Calculated properties

* Pd4Zr3As4 in Pm, #6: r²SCAN+SOC (remark: The undoped crystal's own electrons and holes change the coefficient by 10 μV/K or more up to 10²⁰ per cm³ at 300 K, up to 10²¹ at 600 K and up to 10²¹ at 900 K, and the second set's often at heavier doping and lower temperature too. Those values, of which some even have their sign reversed, hang on the overlap, and on giving electrons and holes the same relaxation time. r2SCAN can close a real gap. HSE06 gives these bands no gap) undoped Seebeck coefficient (300 K) -3 μV/K, undoped Seebeck coefficient (600 K) 2 μV/K, undoped Seebeck coefficient (900 K) 6 μV/K
* SnBaS3 in Pnma, #62: r²SCAN+SOC (remark: The undoped crystal's own electrons and holes change the coefficient by 10 μV/K or more up to 10¹⁸ per cm³ at 900 K, and the second set's often at heavier doping and lower temperature too. Those values hang on the gap, and on giving electrons and holes the same relaxation time. r2SCAN usually makes a gap too narrow. HSE06 gives these bands a gap of 1.68 eV) undoped Seebeck coefficient (a, 600 K) 576 μV/K, undoped Seebeck coefficient (a, 900 K) 430 μV/K, undoped Seebeck coefficient (b, 600 K) -622 μV/K, undoped Seebeck coefficient (b, 900 K) -459 μV/K, undoped Seebeck coefficient (c, 600 K) -858 μV/K, undoped Seebeck coefficient (c, 900 K) -569 μV/K
* 2H-InAs: r²SCAN+SOC (remark: The undoped crystal's own electrons and holes change the coefficient by 10 μV/K or more up to 10¹⁸ per cm³ at 300 K, up to 10¹⁹ at 600 K and up to 10¹⁹ at 900 K, and the second set's often at heavier doping and lower temperature too. Those values, of which some even have their sign reversed, hang on the gap, and on giving electrons and holes the same relaxation time. r2SCAN usually makes a gap too narrow. HSE06 gives these bands a gap of 0.36 eV) undoped Seebeck coefficient (300 K) -173 μV/K, undoped Seebeck coefficient (600 K) -120 μV/K, undoped Seebeck coefficient (900 K) -104 μV/K
* InAgP2Se6 in P-31c, #163: HSE06+SOC undoped Seebeck coefficient (a, 900 K) -618 μV/K, undoped Seebeck coefficient (c, 900 K) -723 μV/K
* Al2GeSe in I-42d, #122: r²SCAN+SOC undoped Seebeck coefficient (900 K) -299 μV/K
* Ba4RbSb3O in I4/mcm, #140: r²SCAN+SOC (remark: The undoped crystal's own electrons and holes change the coefficient by 10 μV/K or more up to 10¹⁸ per cm³ at 900 K, and the second set's often at heavier doping and lower temperature too. Those values hang on the gap, and on giving electrons and holes the same relaxation time. r2SCAN usually makes a gap too narrow. HSE06 gives these bands a gap of 1.51 eV) undoped Seebeck coefficient (a, 600 K) -310 μV/K, undoped Seebeck coefficient (a, 900 K) -299 μV/K, undoped Seebeck coefficient (c, 600 K) -95 μV/K, undoped Seebeck coefficient (c, 900 K) -210 μV/K
* In3GeO6 in Cmc21: HSE06+SOC undoped Seebeck coefficient (a, 300 K) -1 μV/K, undoped Seebeck coefficient (a, 600 K) -2 μV/K, undoped Seebeck coefficient (a, 900 K) -2 μV/K, undoped Seebeck coefficient (b, 300 K) 0 μV/K, undoped Seebeck coefficient (b, 600 K) 0 μV/K, undoped Seebeck coefficient (b, 900 K) -1 μV/K
* Cd2OS in Cm, #8: HSE06+SOC undoped Seebeck coefficient (best conducting, 900 K) -152 μV/K, undoped Seebeck coefficient (second, 900 K) -667 μV/K, undoped Seebeck coefficient (third, 900 K) -685 μV/K